{"compound": "AuCuAl4", "space_group": "Cmme", "system": "(110) surface, 6.6 Å film", "method": "PET-OMat-S (machine-learned potential)", "surface formation energy [J m⁻²]": 0.84}
{"compound": "AlVC2 (11-20) surface", "space_group": "#160", "system": "9.8 Å film", "method": "PET-MAD-S 1.6+D3(BJ) (machine-learned potential)", "surface formation energy [J m⁻²]": 2.29}
{"compound": "GaBSb2 (11-20) surface", "space_group": "#160", "system": "6.1 Å film", "method": "MS2", "remark": "doubtful: it includes the strain energy of another functional's geometry", "surface formation energy [J m⁻²]": 0.48}
{"compound": "Ta2NbTe6 (010) surface", "space_group": "#12", "system": "7.2 Å film", "method": "PET-MAD-S 1.6 (machine-learned potential)", "surface formation energy [J m⁻²]": 0.47}
{"compound": "In2Ga3PAs4", "space_group": "I-4m2", "system": "(100) surface, 8.2 Å film", "method": "DFT-PBEsol", "surface formation energy [J m⁻²]": 0.64}
{"compound": "rutile germania (100) surface", "space_group": "#136", "system": "6.7 Å film", "method": "DFT-r2SCAN", "remark": "doubtful: it includes the strain energy of another functional's geometry", "surface formation energy [J m⁻²]": 1.23}
{"compound": "ZrOS (zirconium oxysulfide)", "space_group": "#198", "system": "(001) face, 5.7 Å film", "method": "SevenNet-0+D3(BJ) (machine-learned potential)", "surface formation energy [J m⁻²]": 1.57}
{"compound": "w-indium nitride (11-20) surface", "system": "3.6 Å film", "method": "DFT-PBEsol", "remark": "doubtful: it includes the strain energy of another functional's geometry", "surface formation energy [J m⁻²]": 1.15}
{"compound": "Fe2PtCo (110) surface", "space_group": "#47", "system": "4.2 Å film", "method": "rSCAN", "remark": "doubtful: it includes the strain energy of another functional's geometry", "surface formation energy [J m⁻²]": 1.76}
{"compound": "rock-salt scandium nitride (001) surface", "space_group": "#225", "system": "9.0 Å film", "method": "DFT (LDA)", "remark": "doubtful: it includes the strain energy of another functional's geometry", "surface formation energy [J m⁻²]": 1.52}
{"compound": "wurtzite aluminum nitride (10-10) surface", "space_group": "#186", "system": "16.2 Å film", "method": "DFT-PBEsol", "surface formation energy [J m⁻²]": 2.32}
{"compound": "Ba2TiNbS6", "space_group": "P-3m1", "system": "(10-10) surface, 5.8 Å film", "method": "DFT-PBE", "remark": "doubtful: it includes the strain energy of another functional's geometry", "surface formation energy [J m⁻²]": 0.30}
{"compound": "GeSc2Se2Te2 (010) surface", "space_group": "#44", "system": "11.4 Å film", "method": "PET-OMat-S (machine-learned potential)", "surface formation energy [J m⁻²]": 0.14}
{"compound": "NiCu3 (11-20) surface", "space_group": "#166", "system": "3.7 Å film", "method": "EAM (force field)", "surface formation energy [J m⁻²]": 2.51}
{"compound": "TiGe (0001) surface", "space_group": "#194", "system": "10.1 Å film", "method": "DFT-PBEsol", "remark": "doubtful: it includes the strain energy of another functional's geometry", "surface formation energy [J m⁻²]": 1.38}
{"compound": "Cu3Se2", "space_group": "P-421m", "system": "(100) surface, 6.2 Å film", "method": "DFT-PBE", "remark": "doubtful: it includes the strain energy of another functional's geometry", "surface formation energy [J m⁻²]": 1.09}